Relaxed structures from a DFT study of interstitial H near the interface of SiO2 on 4H-SiC(1-100)

They can include metastable forms and reference structures, such as a clean host or a free molecule. Learned potentials proposed many of the starting structures, and made any amorphous part.

A periodic cell (C80H5O69Si112, charge +1), relaxed in r2SCAN:
266
Lattice="12.3112 0 0 0 10.0772 0 -0.1149 0.7693 25.09" pbc="T T T"
C 4.599 7.195 0.136
Si 7.626 5.168 0.172
Si 4.528 5.28 0.159
C 7.761 7.075 0.191
C 1.49 7.186 0.231
H 3.035 10.035 0.168
Si 10.757 5.145 0.337
Si 1.483 5.296 0.303
C 10.747 7.037 0.362
C 6.078 4.579 1.045
Si 6.153 7.779 1.015
Si 6.096 2.696 1.128
Si 3.029 2.788 1.115
C 9.158 4.545 1.12
Si 3.054 7.768 1.115
C 6.168 9.661 1.15
Si 9.191 2.701 1.217
Si 12.301 2.656 1.153
C 12.305 4.541 1.171
C 3.038 4.681 1.18
Si 9.219 7.766 1.173
Si 12.284 7.765 1.174
C 3.044 9.636 1.192
C 12.237 9.643 1.187
C 9.195 9.66 1.171
Si 1.501 0.2 2.035
Si 4.592 0.21 2.011
C 1.532 2.093 2.03
C 4.554 2.107 2.002
Si 7.667 0.2 2.071
Si 10.728 0.192 2.085
C 7.637 2.095 2.065
C 10.746 2.086 2.07
C 6.119 7.111 2.82
Si 6.102 5.21 2.858
Si 9.192 5.208 2.899
Si 12.289 5.205 2.941
Si 3.045 5.255 2.939
C 3.049 7.144 2.912
C 9.209 7.107 2.938
C 12.282 7.107 2.941
Si 7.632 7.731 3.675
Si 1.517 2.712 3.812
Si 4.57 2.713 3.793
Si 7.654 2.708 3.825
Si 10.748 2.705 3.83
C 1.514 4.602 3.841
C 4.587 4.606 3.803
C 7.651 4.611 3.796
C 10.732 4.596 3.815
Si 10.749 7.742 3.831
Si 1.511 7.754 3.82
Si 4.587 7.763 3.775
C 1.502 9.641 3.819
C 4.594 9.648 3.799
C 7.667 9.616 3.836
C 10.74 9.626 3.85
Si 3.046 0.192 4.698
Si 6.117 0.193 4.703
Si 9.216 0.188 4.726
Si 12.287 0.191 4.722
C 3.047 2.087 4.7
C 6.116 2.087 4.691
C 9.201 2.083 4.719
C 12.285 2.087 4.712
H 7.999 8.201 5.448
Si 1.512 5.23 5.615
Si 4.587 5.234 5.578
Si 7.687 5.207 5.573
Si 10.754 5.219 5.596
C 1.512 7.126 5.606
C 4.584 7.13 5.567
C 10.756 7.114 5.612
C 7.631 7.162 5.591
Si -0.028 2.711 6.488
Si 3.045 2.713 6.474
Si 6.132 2.716 6.46
Si 9.212 2.707 6.497
C 3.059 4.603 6.496
C 6.139 4.626 6.458
C 9.212 4.61 6.485
C 12.276 4.6 6.502
Si -0.012 7.75 6.513
Si 3.049 7.752 6.489
Si 6.066 7.759 6.511
C -0.027 9.637 6.5
C 3.049 9.641 6.481
C 6.131 9.639 6.482
C 9.219 9.625 6.512
Si 9.326 7.744 6.594
C 4.595 2.095 7.33
C 1.501 2.087 7.364
C 7.668 2.086 7.358
C 10.752 2.097 7.402
Si 1.511 10.271 7.385
Si 4.587 10.275 7.364
Si 7.67 10.27 7.389
Si 10.765 10.278 7.411
Si 6.125 5.231 8.246
Si 3.057 5.229 8.289
Si 9.214 5.219 8.285
Si 12.268 5.229 8.292
C -0.035 7.125 8.296
C 3.062 7.125 8.274
C 6.141 7.124 8.258
C 9.218 7.115 8.31
Si 1.491 2.705 9.139
Si 4.596 2.713 9.092
Si 7.665 2.711 9.137
C 7.658 4.6 9.106
C 4.598 9.626 9.128
Si 10.756 2.717 9.202
C 1.494 4.595 9.157
C 4.612 4.601 9.171
C 10.733 4.608 9.22
Si 4.615 7.741 9.162
Si 1.518 7.75 9.168
Si 7.669 7.759 9.176
Si 10.75 7.756 9.22
C 1.504 9.637 9.162
C 7.682 9.64 9.155
C 10.76 9.644 9.186
C 3.056 2.055 9.922
C 6.112 2.077 9.969
C 9.199 2.085 10.032
Si 3.062 10.236 10.023
Si 6.127 10.271 10.011
C -0.011 2.104 10.119
Si -0.017 10.278 10.101
Si 9.22 10.28 10.065
Si 1.487 5.241 10.932
Si 7.648 5.239 10.862
C 1.521 7.132 10.942
C 4.664 7.12 10.94
C 7.681 7.138 10.948
Si 4.65 5.226 10.995
Si 10.724 5.261 11.038
C 10.716 7.155 11.013
Si 3.039 2.705 11.626
Si 6.068 2.681 11.729
Si 9.212 2.69 11.811
C 3.037 4.594 11.754
C 9.124 4.567 11.787
Si 3.111 7.704 11.792
Si -0.023 7.771 11.831
Si 6.173 7.807 11.848
C 3.076 9.575 11.804
C 6.139 9.68 11.773
C 9.222 9.699 11.849
Si -0.012 2.76 11.944
C 6.208 4.555 11.868
C -0.041 4.655 11.939
Si 9.176 7.823 11.895
C -0.017 9.633 11.893
C 4.517 2.094 12.601
C 7.606 2.12 12.643
C 1.615 2.054 12.661
C 10.737 2.092 12.729
Si 1.571 10.227 12.705
Si 4.593 10.281 12.668
Si 7.649 10.332 12.691
Si 10.764 10.296 12.809
O 8.698 4.949 13.156
O 3.285 6.93 13.241
O 12.247 7.11 13.328
Si 7.156 4.453 13.541
Si 2.994 5.338 13.468
O 6.38 7.495 13.471
O 8.97 7.563 13.521
Si 0.083 5.511 13.634
H 10.668 2.483 13.755
O 7.308 2.839 13.895
O 2.126 2.528 13.959
Si 3.771 2.776 14.142
H 4.628 9.82 14.071
O 1.566 5.247 14.207
O 1.723 9.715 14.231
O 7.607 9.719 14.201
O 4.013 4.404 14.332
Si 7.651 8.088 14.355
O 10.82 9.823 14.373
O 11.374 5.089 14.805
O 6.651 5.129 14.88
O 4.208 2.072 15.5
O 2.79 7.739 15.746
Si 1.756 8.996 15.678
O 7.642 7.805 15.943
Si 11.182 9.405 15.906
O 0.231 8.514 15.966
Si 11.326 4.682 16.374
Si 6.106 5.163 16.402
O 11.011 3.095 16.454
O 5.071 6.411 16.462
O 9.947 8.666 16.604
O 11.509 0.612 16.808
Si 3.983 7.527 16.84
O 2.274 10.098 16.761
Si 4.196 2.836 16.932
O 5.486 3.783 16.97
O 2.951 3.859 17.083
O 0.445 4.932 17.131
O 10.117 5.457 17.093
O 4.618 9.027 17.105
O 7.415 5.272 17.293
Si 8.5 8.348 17.252
Si 11.692 2.035 17.473
O 0.932 2.424 17.71
Si 3.581 10.149 17.735
Si 1.529 3.928 17.829
O 4.165 1.572 17.949
Si 8.798 5.536 18.03
O 7.767 9.639 17.959
O 3.244 7.099 18.223
O 8.675 7.146 18.362
O 11.027 2.15 18.934
O 8.902 4.368 19.169
O 3.177 9.589 19.204
O 1.806 4.337 19.366
Si 8.017 10.207 19.493
Si 3.33 8.009 19.563
O 9.592 9.793 19.607
O 7.89 1.787 19.781
O 4.816 7.77 20.146
Si 8.564 3.243 20.322
O 11.693 8.153 20.336
Si 11.281 2.158 20.534
O 2.088 7.595 20.486
O 7.017 9.317 20.47
Si 10.675 9.373 20.727
Si 1.202 4.336 20.862
O 0.203 3.076 21.018
O 11.542 10.713 21.041
O 9.905 2.78 21.114
O 0.382 5.73 21.063
Si 0.605 7.336 21.064
Si 6.114 8.067 21.055
O 6.94 6.676 21.233
O 7.781 4.171 21.443
O 2.438 4.142 21.933
O 9.677 8.978 21.932
Si 7.801 5.642 22.151
O 9.242 6.42 22.354
O 5.498 8.342 22.525
O 0.602 7.895 22.573
Si 9.378 7.893 23.052
O 2.929 8.964 23.099
Si 2.742 4.504 23.476
Si 1.398 8.792 23.629
Si 4.467 8.931 23.59
O 4.094 5.414 23.746
O 7.305 5.47 23.706
O 0.771 10.309 23.682
O 4.955 10.498 23.733
O 7.643 0.902 23.851
O 10.495 0.874 23.883
O 1.459 5.42 23.9
O 8.003 8.25 23.896
H 10.701 5.491 24.02
O 10.652 8.133 24.039
Si 6.166 1.123 24.538
Si 11.984 1.043 24.553
Si 9.069 1.211 24.584
O 2.858 3.262 24.562
O 5.958 2.732 24.741
O -0.093 2.662 24.765
O 9.078 2.832 24.808

A periodic cell (C80H5O69Si112, charge +1), relaxed in r2SCAN:
266
Lattice="12.3112 0 0 0 10.0772 0 -0.1149 0.7693 25.09" pbc="T T T"
C 4.617 7.196 0.147
Si 7.636 5.17 0.172
Si 4.54 5.282 0.163
C 7.775 7.076 0.19
C 1.506 7.187 0.232
H 3.047 10.034 0.169
Si 10.767 5.145 0.334
Si 1.495 5.297 0.305
C 10.762 7.038 0.35
C 6.089 4.583 1.049
Si 6.173 7.781 1.029
Si 6.106 2.699 1.128
Si 3.039 2.789 1.115
C 9.167 4.546 1.119
Si 3.069 7.769 1.119
Si -0.001 2.656 1.15
Si 9.2 2.702 1.214
C 0.003 4.542 1.17
C 3.049 4.683 1.183
Si 9.237 7.767 1.16
Si 12.298 7.766 1.169
C 3.056 9.637 1.194
C 12.248 9.644 1.185
C 6.178 9.663 1.15
C 9.206 9.661 1.166
Si 1.51 0.201 2.034
Si 4.604 0.213 2.012
C 1.541 2.093 2.028
C 4.564 2.11 2.003
Si 7.678 0.203 2.065
Si 10.738 0.193 2.083
C 7.646 2.093 2.059
C 10.755 2.087 2.067
C 6.171 7.127 2.847
Si -0.014 5.205 2.94
Si 6.123 5.216 2.864
Si 9.199 5.206 2.9
Si 3.057 5.255 2.942
C -0.01 7.107 2.936
C 3.069 7.144 2.917
C 9.246 7.108 2.917
Si 7.727 7.781 3.694
Si 1.523 2.712 3.811
Si 4.58 2.715 3.795
Si 7.663 2.7 3.819
Si 10.755 2.707 3.827
C 1.522 4.602 3.84
C 4.599 4.611 3.807
C 7.66 4.592 3.796
C 10.739 4.596 3.812
Si 10.77 7.742 3.823
Si 1.524 7.755 3.819
Si 4.606 7.77 3.774
C 1.51 9.641 3.818
C 4.604 9.65 3.801
C 7.683 9.635 3.837
C 10.746 9.627 3.846
Si -0.021 0.191 4.718
Si 3.052 0.193 4.697
Si 6.128 0.191 4.702
Si 9.22 0.192 4.725
C -0.021 2.087 4.709
C 3.053 2.088 4.7
C 6.124 2.082 4.692
C 9.21 2.083 4.716
H 6.651 7.016 5.059
Si 7.684 5.149 5.591
Si 1.508 5.229 5.614
Si 4.589 5.224 5.588
Si 10.743 5.222 5.592
C 1.506 7.125 5.604
C 4.607 7.136 5.584
C 7.643 7.076 5.556
C 10.722 7.119 5.6
Si 3.041 2.711 6.474
Si 6.125 2.699 6.466
Si 9.217 2.696 6.496
Si 12.279 2.71 6.484
C 3.055 4.603 6.498
C 6.126 4.592 6.47
C 9.218 4.587 6.489
C 12.27 4.601 6.497
Si 12.274 7.748 6.505
Si 3.042 7.751 6.491
Si 9.222 7.773 6.505
C 3.045 9.637 6.48
C 6.132 9.649 6.49
C 9.202 9.636 6.497
C 12.278 9.633 6.495
Si 6.057 7.803 6.588
C 4.587 2.085 7.334
C 1.496 2.085 7.361
C 7.666 2.085 7.36
C 10.752 2.087 7.399
Si 1.502 10.268 7.381
Si 4.574 10.275 7.37
Si 7.673 10.276 7.39
Si 10.754 10.269 7.403
Si 6.119 5.216 8.249
Si 3.049 5.226 8.29
Si 9.206 5.224 8.272
Si 12.259 5.228 8.286
C 3.055 7.122 8.274
C 6.137 7.115 8.282
C 9.191 7.123 8.255
C 12.265 7.122 8.286
Si 1.483 2.702 9.137
Si 4.588 2.708 9.094
Si 7.662 2.71 9.137
C 7.654 4.599 9.105
C 4.59 9.621 9.13
Si 10.749 2.715 9.196
C 1.485 4.593 9.154
C 4.603 4.598 9.174
C 10.724 4.609 9.213
Si 1.504 7.748 9.163
Si 4.6 7.738 9.174
Si 7.674 7.756 9.178
Si 10.726 7.753 9.188
C 1.496 9.634 9.159
C 7.676 9.638 9.153
C 10.75 9.64 9.178
C 3.048 2.052 9.922
C 6.106 2.075 9.968
C 9.194 2.083 10.03
Si 3.052 10.233 10.023
Si 6.123 10.269 10.011
C -0.019 2.101 10.115
Si -0.028 10.275 10.095
Si 9.214 10.278 10.062
Si 1.478 5.238 10.929
Si 7.643 5.236 10.86
C 1.511 7.13 10.937
C 4.656 7.116 10.946
C 7.677 7.135 10.948
Si 4.642 5.221 10.998
Si 10.715 5.259 11.028
C 10.702 7.153 10.992
Si 3.031 2.703 11.626
Si 6.062 2.679 11.729
Si 9.207 2.687 11.809
C 3.028 4.591 11.754
C 9.118 4.563 11.783
Si 3.099 7.702 11.792
Si -0.038 7.768 11.817
Si 6.168 7.805 11.848
C 3.067 9.572 11.802
C 6.133 9.677 11.773
C 9.216 9.696 11.847
Si -0.02 2.758 11.94
C 6.202 4.552 11.867
C -0.051 4.653 11.934
Si 9.172 7.82 11.89
C -0.026 9.63 11.888
C 4.51 2.092 12.6
C 7.6 2.117 12.641
C 1.606 2.051 12.659
C 10.73 2.09 12.727
Si 1.561 10.223 12.703
Si 4.585 10.279 12.667
Si 7.644 10.329 12.689
Si 10.758 10.294 12.806
O 8.694 4.947 13.154
O 3.272 6.929 13.241
O 12.225 7.106 13.315
Si 7.152 4.45 13.54
Si 2.982 5.337 13.467
O 6.379 7.492 13.47
O 8.969 7.561 13.518
Si 0.069 5.509 13.627
H 10.662 2.481 13.753
O 7.304 2.836 13.893
O 2.117 2.526 13.957
Si 3.761 2.775 14.141
H 4.62 9.817 14.069
O 1.552 5.249 14.202
O 1.717 9.711 14.228
O 7.604 9.716 14.2
O 4.001 4.404 14.331
Si 7.651 8.086 14.353
O 10.818 9.823 14.372
O 11.365 5.087 14.803
O 6.648 5.126 14.878
O 4.201 2.072 15.498
O 2.788 7.737 15.746
Si 1.754 8.994 15.677
O 7.641 7.803 15.942
Si 11.181 9.403 15.904
O 0.229 8.511 15.964
Si 11.323 4.68 16.372
Si 6.105 5.162 16.401
O 11.011 3.092 16.453
O 5.071 6.411 16.458
O 9.946 8.663 16.602
O 11.508 0.61 16.809
Si 3.983 7.526 16.838
O 2.272 10.096 16.758
Si 4.193 2.837 16.93
O 5.484 3.781 16.966
O 2.95 3.861 17.082
O 0.443 4.931 17.128
O 10.114 5.455 17.092
O 4.617 9.027 17.1
O 7.413 5.27 17.292
Si 8.5 8.346 17.25
Si 11.693 2.034 17.471
O 0.933 2.423 17.705
Si 3.58 10.149 17.731
Si 1.528 3.928 17.827
O 4.162 1.573 17.947
Si 8.797 5.534 18.03
O 7.769 9.638 17.959
O 3.251 7.098 18.224
O 8.674 7.144 18.361
O 11.033 2.152 18.934
O 8.902 4.367 19.169
O 3.179 9.589 19.201
O 1.804 4.337 19.365
Si 8.023 10.205 19.492
Si 3.335 8.01 19.563
O 9.599 9.793 19.603
O 7.895 1.785 19.782
O 4.82 7.775 20.15
Si 8.568 3.241 20.323
O 11.7 8.153 20.339
Si 11.287 2.159 20.535
O 2.094 7.593 20.485
O 7.024 9.315 20.471
Si 10.681 9.374 20.724
Si 1.207 4.336 20.864
O 0.208 3.076 21.022
O 11.547 10.714 21.039
O 9.909 2.78 21.113
O 0.387 5.73 21.066
Si 0.613 7.337 21.066
Si 6.121 8.066 21.057
O 6.945 6.673 21.231
O 7.785 4.168 21.445
O 2.446 4.145 21.933
O 9.68 8.979 21.927
Si 7.806 5.641 22.15
O 9.248 6.419 22.351
O 5.512 8.339 22.53
O 0.617 7.896 22.574
Si 9.386 7.892 23.048
O 2.945 8.961 23.104
Si 2.753 4.507 23.476
Si 1.414 8.792 23.63
Si 4.483 8.93 23.597
O 4.104 5.419 23.749
O 7.312 5.471 23.706
O 0.785 10.309 23.681
O 4.967 10.498 23.733
O 7.653 0.906 23.849
O 10.506 0.874 23.88
O 1.47 5.422 23.901
O 8.014 8.253 23.895
H 10.709 5.485 24.019
O 10.667 8.128 24.026
Si 6.176 1.125 24.538
Si 11.996 1.044 24.551
Si 9.081 1.214 24.58
O 2.87 3.264 24.563
O 5.965 2.734 24.741
O -0.082 2.663 24.762
O 9.09 2.835 24.804

A periodic cell (C80H5O69Si112, net moment 1 μB), relaxed in r2SCAN:
266
Lattice="12.3112 0 0 0 10.0772 0 -0.1149 0.7693 25.09" pbc="T T T"
C 4.611 7.195 0.15
Si 7.63 5.169 0.184
Si 4.535 5.281 0.169
C 7.766 7.074 0.202
C 1.496 7.186 0.234
H 3.041 10.034 0.171
Si 10.757 5.147 0.346
Si 1.486 5.296 0.309
C 10.749 7.039 0.368
C 6.081 4.579 1.049
Si 6.168 7.776 1.05
Si 6.101 2.695 1.133
Si 3.033 2.786 1.119
C 9.16 4.544 1.125
Si 3.062 7.767 1.126
Si 9.192 2.7 1.222
Si 12.303 2.655 1.155
C -0.004 4.54 1.172
C 3.041 4.68 1.181
Si 9.22 7.762 1.194
Si 12.288 7.765 1.18
C 3.049 9.635 1.195
C 12.24 9.643 1.19
C 6.171 9.659 1.152
C 9.201 9.657 1.172
Si 1.505 0.198 2.04
Si 4.599 0.207 2.021
C 1.534 2.091 2.029
C 4.556 2.106 2.001
Si 7.671 0.19 2.079
Si 10.729 0.19 2.094
C 7.639 2.089 2.063
C 10.75 2.085 2.069
C 6.151 7.118 2.849
Si 6.113 5.221 2.871
Si 9.189 5.216 2.911
Si 12.29 5.207 2.946
Si 3.05 5.256 2.944
C 3.059 7.144 2.915
C 9.216 7.109 2.944
C 12.292 7.107 2.941
Si 1.518 2.711 3.815
Si 4.569 2.716 3.792
Si 7.656 2.72 3.82
Si 10.755 2.71 3.829
C 1.517 4.601 3.84
C 4.588 4.605 3.803
C 7.65 4.603 3.797
C 10.735 4.596 3.814
Si 7.669 7.728 3.805
Si 10.753 7.738 3.835
Si 1.518 7.752 3.822
Si 4.608 7.758 3.781
C 1.505 9.64 3.82
C 4.601 9.646 3.803
C 7.673 9.606 3.82
C 10.739 9.626 3.853
Si 3.054 0.188 4.698
Si 6.141 0.188 4.714
Si 9.194 0.183 4.741
Si 12.283 0.188 4.721
C 3.048 2.084 4.7
C 6.111 2.095 4.687
C 9.211 2.096 4.714
C 12.288 2.086 4.711
H 7.673 0.91 5.601
Si 1.509 5.23 5.615
Si 4.589 5.231 5.582
Si 7.662 5.229 5.585
Si 10.743 5.229 5.595
C 1.515 7.124 5.607
C 4.598 7.125 5.569
C 7.671 7.12 5.588
C 10.752 7.117 5.607
Si 3.044 2.708 6.473
Si 6.12 2.717 6.464
Si 9.218 2.72 6.497
Si 12.28 2.71 6.486
C 3.055 4.599 6.496
C 6.121 4.6 6.467
C 9.209 4.604 6.485
C 12.272 4.599 6.499
Si -0.028 7.746 6.503
Si 3.061 7.745 6.482
Si 6.132 7.738 6.476
Si 9.214 7.737 6.493
C -0.026 9.634 6.498
C 3.047 9.634 6.48
C 6.114 9.615 6.492
C 9.234 9.615 6.516
C 4.589 2.08 7.332
C 1.499 2.083 7.362
C 7.666 2.096 7.365
C 10.754 2.091 7.401
Si 1.509 10.265 7.377
Si 4.585 10.26 7.361
Si 7.673 10.264 7.36
Si 10.758 10.267 7.402
Si 6.123 5.227 8.24
C 6.146 7.117 8.249
Si 3.055 5.226 8.284
Si 9.21 5.232 8.269
Si 12.264 5.229 8.284
C -0.036 7.122 8.29
C 3.063 7.121 8.271
C 9.213 7.122 8.273
Si 1.489 2.701 9.133
Si 4.594 2.707 9.087
Si 7.665 2.713 9.138
C 7.657 4.599 9.105
Si 4.623 7.735 9.147
C 4.596 9.619 9.129
C 7.682 9.637 9.148
Si 10.754 2.716 9.193
C 1.491 4.591 9.154
C 4.609 4.596 9.172
C 10.729 4.608 9.215
Si 1.515 7.746 9.157
Si 7.677 7.752 9.155
Si 10.732 7.752 9.189
C 1.503 9.633 9.16
C 10.759 9.641 9.183
C 3.053 2.05 9.921
C 6.11 2.073 9.967
C 9.199 2.082 10.03
Si 3.061 10.23 10.016
Si 6.131 10.266 10
C -0.013 2.101 10.115
Si -0.021 10.274 10.091
Si 9.217 10.275 10.052
Si 1.485 5.238 10.923
Si 7.648 5.239 10.853
C 1.52 7.129 10.937
C 4.665 7.115 10.934
C 7.682 7.137 10.942
Si 4.649 5.222 10.987
Si 10.72 5.261 11.025
C 10.713 7.153 10.999
Si 3.037 2.701 11.619
Si 6.068 2.678 11.722
Si 9.211 2.688 11.804
C 3.034 4.59 11.751
C 9.123 4.564 11.782
Si 3.111 7.699 11.782
Si -0.028 7.766 11.816
Si 6.175 7.803 11.837
C 3.074 9.571 11.801
C 6.139 9.677 11.769
C 9.222 9.696 11.844
Si -0.014 2.757 11.935
C 6.208 4.552 11.865
C -0.044 4.652 11.934
Si 9.177 7.819 11.882
C -0.018 9.629 11.889
C 4.516 2.091 12.599
C 7.605 2.117 12.639
C 1.612 2.051 12.656
C 10.736 2.09 12.725
Si 1.568 10.223 12.696
Si 4.592 10.277 12.66
Si 7.649 10.329 12.681
Si 10.762 10.293 12.798
O 8.699 4.946 13.155
O 3.282 6.928 13.237
O 12.241 7.108 13.32
Si 7.155 4.45 13.531
Si 2.99 5.336 13.459
O 6.383 7.493 13.466
O 8.975 7.562 13.515
Si 0.081 5.509 13.621
H 10.668 2.48 13.751
O 7.309 2.836 13.893
O 2.123 2.523 13.958
Si 3.767 2.775 14.133
H 4.627 9.82 14.065
O 1.562 5.247 14.203
O 1.72 9.718 14.228
O 7.61 9.718 14.197
O 4.006 4.403 14.332
Si 7.655 8.088 14.343
O 10.82 9.826 14.37
O 11.377 5.09 14.804
O 6.651 5.124 14.874
O 4.202 2.074 15.497
O 2.79 7.74 15.745
Si 1.756 8.997 15.671
O 7.647 7.807 15.937
Si 11.184 9.407 15.898
O 0.232 8.515 15.967
Si 11.328 4.684 16.369
Si 6.107 5.163 16.393
O 11.015 3.096 16.455
O 5.074 6.412 16.459
O 9.951 8.67 16.606
O 11.513 0.614 16.806
Si 3.985 7.529 16.835
O 2.274 10.097 16.758
Si 4.194 2.839 16.925
O 5.484 3.785 16.967
O 2.952 3.863 17.087
O 0.444 4.934 17.134
O 10.117 5.455 17.091
O 4.62 9.029 17.099
Si 8.502 8.349 17.245
O 7.414 5.272 17.288
Si 11.695 2.035 17.471
O 0.935 2.426 17.711
Si 3.582 10.151 17.729
Si 1.53 3.931 17.832
O 4.164 1.575 17.945
Si 8.797 5.535 18.026
O 7.771 9.639 17.96
O 3.249 7.102 18.22
O 8.675 7.146 18.356
O 11.031 2.149 18.933
O 8.9 4.366 19.164
O 3.181 9.592 19.199
O 1.808 4.339 19.369
Si 8.02 10.205 19.497
Si 3.334 8.012 19.562
O 9.595 9.793 19.611
O 7.893 1.787 19.782
O 4.819 7.773 20.144
Si 8.564 3.246 20.324
O 11.695 8.156 20.341
Si 11.284 2.16 20.535
O 2.088 7.598 20.478
O 7.017 9.316 20.47
Si 10.675 9.374 20.736
Si 1.207 4.34 20.869
O 0.206 3.079 21.016
O 11.543 10.716 21.041
O 9.908 2.785 21.11
O 0.385 5.734 21.063
Si 0.609 7.342 21.07
Si 6.114 8.066 21.063
O 6.939 6.674 21.232
O 7.784 4.176 21.441
O 2.442 4.148 21.936
O 9.675 8.98 21.936
Si 7.804 5.647 22.159
O 9.243 6.428 22.347
O 5.495 8.337 22.527
O 0.614 7.902 22.574
Si 9.377 7.896 23.063
O 2.938 8.963 23.108
Si 2.747 4.51 23.484
Si 1.408 8.794 23.642
Si 4.476 8.929 23.608
O 4.098 5.421 23.748
O 7.312 5.473 23.709
O 0.775 10.309 23.682
O 4.967 10.496 23.73
O 7.649 0.903 23.853
O 10.499 0.875 23.882
O 1.461 5.425 23.899
O 8 8.246 23.899
H 10.7 5.496 24.027
O 10.654 8.132 24.041
Si 6.172 1.12 24.548
Si 11.987 1.042 24.561
Si 9.075 1.209 24.593
O 2.861 3.264 24.561
O 5.961 2.73 24.742
O -0.088 2.661 24.764
O 9.085 2.831 24.809
